First-principles data

compound	space group	functional	N(E) within ~0.2 eV of E_F [states/eV per atom]
SrMgAu5	I-4m2	rev-vdW-DF2	0.362